r2SCAN predicts that ZrSc5VTe2 (Amm2) has a density of states N(E) averaged over approximately E_F ± 0.4 eV of 0.659 states/eV per atom and an E_mix (ref. Zr₆VTe₂ and Sc₆VTe₂, both P-62m) of -23.03 meV per atom.
PBE gives neutral Nᵢ in cubic scandium nitride (32-atom cell, Sc-rich) an E_form of 7.88 eV.
PET-OMat-S (machine-learned potential) predicts that Pd(Ir) in LaIrSi₃ (I4mm, #107) (1 in 5) has an energy of substitution of 0.66 eV.
PET-MAD-S 1.6 (machine-learned potential) predicts that corundum-type indium oxide (0001) (9.7 Å film) has a surface energy σ of 1.39 J/m^2.